DFT results

Calculations on atomic N adsorbed on fluorinated MgO(111), with 13.1 bridging F per nm² (coverage 1.09 per nm²) with r2SCAN+rVV10 yield a shortest nonbonded distance from adsorbate N to surface Mg of 3.57 Å.